Computed values

1. thermal ALD of RuSi on Ru/Si-terminated CsCl-type RuSi(110) from RuCl4, then SiCl4, then H2, doses: 10 Pa for 2 s then 100 Pa for 10 s then 100 Pa for 10 s, with 5 s purges: a mean-field microkinetic model on RPBE//rev-vdW-DF2 (worse than guessing on published processes) (remark: this model missed its lab check; growth from the precursor alone may be false; no growth of RuSi; that may be false, as this functional puts deposition too far uphill; not yet steady; a gap in growth may be false, as a full layer can jam in the model) net per-cycle Ru growth at 200 °C 0.00 atoms/nm², net per-cycle Si growth at 200 °C -0.072 atoms/nm²
2. thermal ALD-Ru on Ru(0001) (precursor: Ru(C6H6)(TMM), reactant: O3), doses: 10 Pa for 2 s then 100 Pa for 10 s, with 5 s purges, tmm: trimethylenemethane: a mean-field microkinetic model on rev-vdW-DF2 (worse than guessing on published processes) (remark: this model missed its lab check; the model has no sink for the precursor's carbon, so any that stays limits growth; no growth of Ru, with solid RuO2 favoured; that may be false, as this functional puts deposition too far uphill; not yet steady) net per-cycle Ru growth at 200 °C 0.0085 atoms/nm²